PET-OMat-S (machine-learned potential) predicts that Cu₂Rh₄Zr₅Hf (I4mm, no. 107) ((110)-plane biaxial strain: +1.5%) has a mean atomic volume of 17.6 Å³/atom.

rSCAN gives K₃ClBr₂ (P3̄m1, no. 164) a mean atomic volume of 34.2 Å³/atom.

PET-MAD-S 1.6 (machine-learned potential) gives ordered In₀.₄Ga₀.₆Sb (R3m, no. 160) a mean atomic volume of 31.4 Å³/atom.

DFT (PBEsol) gives FrLiCuPo2 (I-4m2) a mean atomic volume of 31.1 Å³/atom.

BLYP+D3(BJ) predicts that MgZn2O3 (I4/mmm) has a mean atomic volume of 9.7 Å³/atom.

DFT (PBEsol) predicts that ordered Cd₀.₅Hg₀.₅S (R3m, no. 160) has a mean atomic volume of 25.0 Å³/atom.

hybrid DFT (HSE06) predicts that VCuRh₂ (Fm3̄m, no. 225) has a mean atomic volume of 12.8 Å³/atom.

hybrid DFT (HSE06) gives AlRu₃Ti₄ (P4/mmm, no. 123) a mean atomic volume of 14.6 Å³/atom.

HISS predicts that HfScO₂ (P6₃/mmc, no. 194) has a mean atomic volume of 11.3 Å³/atom.

PET-OMat-S (machine-learned potential) gives SrAuIn2Ge (I4mm) (-0.5% uniaxial strain along [110]) a mean atomic volume of 25.3 Å³/atom.

PET-MAD-S 1.6 (machine-learned potential) gives CaCdZn2S4 (Amm2) (-0.75% uniaxial strain along [100]) a mean atomic volume of 23.4 Å³/atom.

DFT (r2SCAN) predicts that PdSrP (I4₁md, no. 109) (-0.5% strain applied along the [100] axis) has a mean atomic volume of 21.6 Å³/atom.

SevenNet-l3i5 (machine-learned potential) predicts that ordered In₀.₂Ga₀.₈Bi (I4̄m2, no. 119) has a mean atomic volume of 34.8 Å³/atom.

PET-OMat-S (machine-learned potential) gives TiNb3Cu2Al6 (R3m) a mean atomic volume of 15.3 Å³/atom.

HISS+SOC predicts that AlIn₃As₂Sb₂ (P3m1, no. 156) (at 2 GPa) has a mean atomic volume of 28.7 Å³/atom.

DFT (PBEsol) gives ordered CdSe₀.₆₂₅Te₀.₃₇₅ (P3m1, no. 156) a mean atomic volume of 30.3 Å³/atom.

r2SCAN+D3(BJ) gives CN₂OS₂ (P2₁2₁2₁, no. 19) (at 4 GPa) a mean atomic volume of 14.3 Å³/atom.

vdW-DF2 gives CdPbTe2 (R3m) a mean atomic volume of 46.0 Å³/atom.

DFT (r2SCAN) predicts that ordered Ga₀.₂₅Al₀.₇₅As (Cm, no. 8) has a mean atomic volume of 22.9 Å³/atom.

MACE-MPA-0 (machine-learned potential) predicts that TiMnRhGe (F-43m) (-1.6% biaxial strain in the (001) plane) has a mean atomic volume of 13.5 Å³/atom.

optPBE-vdW gives Zr₃Y (P6₃/mmc, no. 194) a mean atomic volume of 25.2 Å³/atom.

mBEEF predicts that Cu₂AgSr (R3̄m, no. 166) has a mean atomic volume of 22.0 Å³/atom.

DFT (r2SCAN) predicts that CdMg3ZnS2Te3 (Cm) (-1.6% biaxial strain in the (001) plane) has a mean atomic volume of 28.0 Å³/atom.

MACE-MPA-0 (machine-learned potential) predicts that SnCuHf (P6₃mc, no. 186) (-1% strain applied along the [11̄00] axis) has a mean atomic volume of 18.6 Å³/atom.